DFT results

We ran r2SCAN on GdTa4C5 in I4/m and found that its total magnetic moment per atom is 0.00 μB per atom. We ran r²SCAN+rVV10 on TlEuSe2 in R-3m and found that its total magnetic moment per atom is 0.00 μB per atom. We ran r2SCAN on Sr<sub>2</sub>CuRuO<sub>6</sub> in #8 and found that its total magnetic moment per atom is 0.00 μB per atom. We ran PBE on GdCrBeB<sub>6</sub> in #44 and found that its total magnetic moment per atom is 0.73 μB per atom. When double perovskite Ba2CoMoO6 is calculated with r²SCAN+U, the total magnetic moment per atom is 0.00 μB per atom. When CsAsF6 in R-3 is calculated with HSE06, the total magnetic moment per atom is 0.00 μB per atom. We ran r2SCAN on KSnS<sub>2</sub> in #166 and found that its total magnetic moment per atom is 0.00 μB per atom. When Cs<sub>2</sub>BaI<sub>4</sub> in #122 is calculated with r²SCAN+rVV10, the total magnetic moment per atom is 0.00 μB per atom. When Mn<sub>2</sub>SiO<sub>4</sub> (manganese(II) orthosilicate) in #31 is calculated with r2SCAN, the total magnetic moment per atom is 0.00 μB per atom. When K<sub>2</sub>CuF<sub>6</sub> in #139 is calculated with r2SCAN (remark: the magnetic order is undecided), the total magnetic moment per atom is 0.11 μB per atom. We ran r2SCAN on EuThRh<sub>2</sub>H<sub>6</sub> in #225 and found that its total magnetic moment per atom is 0.74 μB per atom. We ran PBEsol on Li2CaHfO4 in I-4m2 and found that its total magnetic moment per atom is 0.00 μB per atom.